Calculated properties

[DFT-r2SCAN] Ga2SnTe4 (I-4): calculated least direct gap = 1.09 eV
[r²SCAN+U] MnV2O7 (P312): calculated least direct gap = 2.04 eV
[DFT-r2SCAN] Pt₂GeSb (Pmmn): formation energy = -0.4 eV/atom
[DFT-r2SCAN] ReGaSi (P4/nmm): formation energy = -0.3 eV/atom
[RPBE with the computational hydrogen electrode] Pd₃Au on Ir-covered Ru(0001): overpotential of oxygen reduction = 0.461 V
[r²SCAN+rVV10] BaCuSb (P63/mmc): magnetic moment = 0.0 μB/atom
[VASP (PBEsol with hybrid band edges)] WSe₂:Nb ([Nb] = 10^20.6 cm⁻³, growth temperature 1100 °C, anion share 0.66): log10 of the holes per cm³ = 20.60, log10 of the solubility per cm³ = 20.86, supersaturation = -0.171 eV
[r²SCAN+rVV10] CaAuP (P6₃/mmc): calculated band gap = 0.0 eV
[VASP (RPBE)] Pt3Ge/Ir/Rh(111) at −2% strain, 150 °C: lowest exchange energy with the second layer = 0.54 eV, CO adsorption energy = -0.987 eV, M-CO stretch of atop CO = 502 cm⁻¹
[DFT-r2SCAN] RhSn₂ (Cmce): formation energy = -0.4 eV/atom
[DFT-r2SCAN] CsCl-type osmium monosilicide (100): work function = 4.6 eV
[r²SCAN+rVV10] Na₃LuI₆ (P-31c): magnetic moment = 0.0 μB/atom
[VASP (PBEsol with hybrid band edges)] GaP grown in a hydrogen ambient (10^−2 bar, 700 °C, anion share 0.2) with Zn at a doping level of 10^17.2 cm⁻³ and given a post-growth anneal at 500 °C: log10 of the holes per cm³ = 17.16, acceptor level = 0.0451 eV, log10 of the solubility per cm³ = 18.41, supersaturation = -0.437 eV
[DFT-PBE] CrB-type nickel monoboride (010), non-spin-polarized: work function = 5.0 eV
[DFT-r2SCAN] Cs₂ZnO₂ (I4/mmm): calculated least direct gap = 2.61 eV
[DFT-r2SCAN] Tb3Al6C6H2 (R-3m): density = 5.63 g/cm³, energy above competing phases = 15 meV/atom, states at Fermi level = 0.09 per eV per atom